Computed values

With DFT-PBEsol, we obtain for a film, in (100) orientation, of YZrGe (thickness: approx. 8 Å, indexing: ordered cell, substitution: Dy for outermost Y) an electron work function of 3.39 eV.
Calculations on the (010) surface of Sc7Co2S2 (Imm2) (6.8 Å film) with r2SCAN+rVV10 yield an electron work function of 4.03 eV.
Calculations on the (10-10) facet of UOs2 (P63/mmc) (4.7 Å thick film) with DFT-r2SCAN yield an electron work function of 3.69 eV.
With DFT-r2SCAN, we obtain for the (001) facet of Pd2AsSe (P21/c) (11.4 Å thick film) an electron work function of 5.05 eV.
With DFT-r2SCAN, we obtain for the (110) facet of La5YAg4 (P4/mmm) (7.9 Å thick film) an electron work function of 2.86 eV.
Calculations on the (10-10) facet of NbW2 (P-3m1) (11.7 Å thick film) with DFT-PBEsol yield an electron work function of 4.28 eV.
With DFT-r2SCAN, we obtain for the (110) surface of Ta8Nb3 (C2/m) (4.4 Å film) an electron work function of 4.12 eV.
With DFT-HSE06, we obtain for the (100) facet of V5Ge (Cmmm) (10.3 Å thick film) an electron work function of 4.92 eV.
With DFT-PBEsol, we obtain for the (110) facet of Ag3Cu2 (P4mm) (6.1 Å thick film) an electron work function of 4.60 eV.
With DFT-HSE06, we obtain for the (001) facet of YRh4Ge2 (P42/mnm) (3.8 Å thick film) an electron work function of 4.49 eV.
Calculations on the (001) facet of Pt4Ag (C2/m) (12.0 Å thick film) with DFT-r2SCAN yield an electron work function of 5.74 eV.
With DFT-HSE06, we obtain for the (11-20) facet of YAgAl4Ge2 (R-3m) (8.4 Å thick film) an electron work function of 4.19 eV.
With DFT-r2SCAN, we obtain for the (100) facet of CaLa4N4 (I4/m) (8.2 Å thick film) an electron work function of 1.94 eV.
Calculations on the (0001) facet of MgGa2 (P63/mmc) (10.2 Å thick film) with mBEEF yield an electron work function of 4.53 eV.
Calculations on the (311) surface of L12 TaCo3 (Pm-3m) (5.4 Å film) with optB88-vdW yield an electron work function of 4.23 eV.
Calculations on the (100) surface of Y2Cu2Ga (Immm) (4.1 Å film) with DFT-PBEsol yield an electron work function of 3.35 eV.
Calculations on the (100) facet of AgCu5 (Cmmm) (10.9 Å thick film) with DFT-HSE06 yield an electron work function of 4.33 eV.
Calculations on the (10-11) facet of Au6Cu7 (R-3m) (8.4 Å thick film) with DFT-PBEsol yield an electron work function of 4.83 eV.
Calculations on the (110) facet of TiTaMoRh (F-43m) (11.1 Å thick film) with HSEsol+SOC yield an electron work function of 4.69 eV.
With DFT-r2SCAN, we obtain for the (100) surface of Y3PSb2 (I4/mmm) (8.4 Å film) an electron work function of 3.77 eV.
Calculations on the (110) facet of Zr2TiAu (P4/mmm) (4.4 Å thick film) with vdW-DF yield an electron work function of 3.25 eV.
With DFT-r2SCAN, we obtain for the (110) facet of Hf3RuCu2 (P4/mmm) (9.1 Å thick film) an electron work function of 4.17 eV.
With DFT-r2SCAN, we obtain for the (001) surface of CoNiSi2 (P21) (13.3 Å film) an electron work function of 4.83 eV.
With DFT-HSE06, we obtain for the (100) surface of WSi2C3 (Imm2) (7.6 Å film) an electron work function of 4.71 eV.
With DFT-HSE06, we obtain for the (010) surface of CoGa2Al6 (Immm) (11.9 Å film) an electron work function of 4.17 eV.
Calculations on the (010) facet of Ir2Rh3 (P21/m) (3.8 Å thick film) with DFT-PBEsol yield an electron work function of 5.48 eV.
Calculations on the (100) surface of TiMo6 (Fmmm) (7.8 Å film) with DFT-HSE06 yield an electron work function of 3.80 eV.
Calculations on the (11-20) facet of MgSc2Se (R-3m) (5.4 Å thick film) with DFT (LDA) yield an electron work function of 3.42 eV.
Calculations on the (110) facet of V5Mo (C2/m) (11.0 Å thick film) with DFT-HSE06 yield an electron work function of 3.93 eV.
Calculations on the (10-10) surface of KYTe2 (R-3m) (10.2 Å film) with DFT-r2SCAN yield an electron work function of 3.47 eV.
With GAM, we obtain for the (010) facet of NiAuSn4 (P21/c) (12.7 Å thick film) an electron work function of 4.10 eV.
With MS1, we obtain for the (110) facet of MgHfIr2 (Fm-3m) (6.7 Å thick film) an electron work function of 4.47 eV.